Simulation summary

| Compound | Space group | Case | Functional | Remark | Result |
|---|---|---|---|---|---|
| Ir-Al compound IrAl | Pm-3m, #221 | isolated 1.91 nm thick (110) slab, 9 monolayers, 300 K, transport along [1-10] | r2SCAN meta-GGA | not checked against measurements | ballistic conductance per unit width G/W 6.48 G₀/nm; area-specific ballistic conductance G_bal/A 0.263 ×10¹⁵ S/m²; ballistic conductance per unit area relative to bulk 0.860; conductivity relative to bulk at the same constant relaxation time 0.794 |
| Mo | Im-3m | free-standing 0.91 nm thick (111) film, 10 atomic layers, 300 K, current along [1-21] | RPBE on rescaled r2SCAN geometries | not checked against measurements | ballistic conductance per unit width G/W 6.65 G₀/nm; area-specific ballistic conductance G_bal/A 0.562 ×10¹⁵ S/m²; ballistic conductance per unit area relative to bulk 0.465; conductivity relative to bulk at the same constant relaxation time 0.184 |
| Al3Sc | Pm-3m | free-standing 1.89 nm thick (111) film, 8 atomic layers, with 3.5 N atoms/nm² adsorbed in an ordered layer on the top face, 300 K, current along [10-1] | r2SCAN meta-GGA | not checked against measurements | Sharvin conductance per width GSh/W at a Fermi-level offset of -0.2 eV 9.86 G₀/nm; Sharvin conductance per width GSh/W at a Fermi-level offset of -0.1 eV 8.93 G₀/nm; Sharvin conductance per width GSh/W at a Fermi-level offset of +0.1 eV 7.55 G₀/nm; Sharvin conductance per width GSh/W at a Fermi-level offset of +0.2 eV 7.78 G₀/nm |
| copper dialuminide | I4/mcm, #140 | isolated 1.13 nm thick (110) slab, 11 atomic planes, Al termination top and bottom, bulk-truncated d12(Al–Cu) = 0.77 Å, 300 K, I ∥ [001] | r2SCAN meta-GGA | not checked against measurements | Sharvin conductance per width GSh/W at a Fermi-level offset of -0.2 eV 14.3 G₀/nm; Sharvin conductance per width GSh/W at a Fermi-level offset of -0.1 eV 13.7 G₀/nm; Sharvin conductance per width GSh/W at a Fermi-level offset of +0.1 eV 13.8 G₀/nm; Sharvin conductance per width GSh/W at a Fermi-level offset of +0.2 eV 14.8 G₀/nm |
| copper | Fm-3m, #225 | isolated 0.54 nm thick (100) slab, 3 monolayers, 300 K, transport along [001] | RPBE on rescaled r2SCAN geometries | not checked against measurements | Sharvin conductance per width GSh/W at a Fermi-level offset of -0.2 eV 8.03 G₀/nm; Sharvin conductance per width GSh/W at a Fermi-level offset of -0.1 eV 7.98 G₀/nm; Sharvin conductance per width GSh/W at a Fermi-level offset of +0.1 eV 8.34 G₀/nm; Sharvin conductance per width GSh/W at a Fermi-level offset of +0.2 eV 8.37 G₀/nm |
| cobalt disilicide | Fm-3m, #225 | isolated 1.23 nm thick (111) slab, 12 atomic layers, Si termination top and bottom, bulk-truncated d12(Si–Co) = 0.77 Å, ordered N adatoms (8.2 nm⁻²) on the top face only, 300 K, I ∥ [10-1] | r2SCAN meta-GGA | not checked against measurements; the adsorbed layer is unstable against desorbing as molecules | ballistic conductance per unit width G/W 11.0 G₀/nm; area-specific ballistic conductance G_bal/A 0.697 ×10¹⁵ S/m²; ballistic conductance per unit area relative to bulk 0.872; conductivity relative to bulk at the same constant relaxation time 0.568; ballistic conductance normalized to the clean-film value in the same crystallographic direction 0.814 |
| metallic silver | Fm-3m, #225 | isolated 0.73 nm thick (110) slab, 5 monolayers, 300 K, transport along [1-10] | RPBE on rescaled r2SCAN geometries | not checked against measurements | ballistic conductance per unit width G/W 8.61 G₀/nm; area-specific ballistic conductance G_bal/A 0.897 ×10¹⁵ S/m²; ballistic conductance per unit area relative to bulk 1.03; conductivity relative to bulk at the same constant relaxation time 1.03 |
| cobalt metal | Fm-3m, #225 | isolated 2.2 nm thick (111) slab, 11 monolayers, 300 K, transport along [10-1] | r2SCAN on rescaled PBEsol geometries | not checked against measurements | Sharvin conductance per width GSh/W at a Fermi-level offset of -0.2 eV 32.5 G₀/nm; Sharvin conductance per width GSh/W at a Fermi-level offset of -0.1 eV 32.6 G₀/nm; Sharvin conductance per width GSh/W at a Fermi-level offset of +0.1 eV 32.8 G₀/nm; Sharvin conductance per width GSh/W at a Fermi-level offset of +0.2 eV 33.6 G₀/nm |
| elemental ruthenium | P63/mmc, #194 | isolated 1.07 nm thick (0001) slab, thickness: 5 atomic layers, top-side adsorbate: ordered Cl at 7.9 atoms/nm², temperature: 300 K, transport direction: [1-100] | PBEsol on rescaled r2SCAN geometries | not checked against measurements; the adsorbed atoms are so close that they probably repel and overlap | ballistic conductance per unit width G/W 20.0 G₀/nm; area-specific ballistic conductance G_bal/A 1.46 ×10¹⁵ S/m²; ballistic conductance per unit area relative to bulk 1.03; conductivity relative to bulk at the same constant relaxation time 0.762; ballistic conductance normalized to the clean-film value in the same crystallographic direction 0.819 |
| iridium | Fm-3m, #225 | isolated 1.11 nm thick (111) slab, thickness: 5 atomic layers, top-side adsorbate: ordered O at 7.8 atoms/nm², temperature: 300 K, transport direction: [10-1] | PBEsol on rescaled r2SCAN geometries | not checked against measurements | ballistic conductance per unit width G/W 21.4 G₀/nm; area-specific ballistic conductance G_bal/A 1.50 ×10¹⁵ S/m²; ballistic conductance per unit area relative to bulk 0.732; conductivity relative to bulk at the same constant relaxation time 0.480; ballistic conductance normalized to the clean-film value in the same crystallographic direction 0.809 |
| nickel monoaluminide | Pm-3m, #221 | isolated 1.07 nm thick (111) slab, 13 atomic layers, Al-terminated on both sides, ordered O adlayer of 7.1 atoms/nm² on the top surface, T = 300 K, transport along [1-21] | r2SCAN meta-GGA | not checked against measurements | Sharvin conductance per width GSh/W at a Fermi-level offset of -0.2 eV 6.72 G₀/nm; Sharvin conductance per width GSh/W at a Fermi-level offset of -0.1 eV 7.39 G₀/nm; Sharvin conductance per width GSh/W at a Fermi-level offset of +0.1 eV 6.60 G₀/nm; Sharvin conductance per width GSh/W at a Fermi-level offset of +0.2 eV 6.79 G₀/nm |
| dipalladium silicide | P-62m, #189 | isolated 0.19 nm thick (0001) slab, 1 atomic layer, both faces Pd/Si-terminated and cut 1.75 Å above the next Pd/Si layer, 300 K, current along [1-100] | PBEsol on rescaled r2SCAN geometries | not checked against measurements | Sharvin conductance per width GSh/W at a Fermi-level offset of -0.2 eV 2.64 G₀/nm; Sharvin conductance per width GSh/W at a Fermi-level offset of -0.1 eV 2.67 G₀/nm; Sharvin conductance per width GSh/W at a Fermi-level offset of +0.1 eV 3.26 G₀/nm; Sharvin conductance per width GSh/W at a Fermi-level offset of +0.2 eV 3.76 G₀/nm |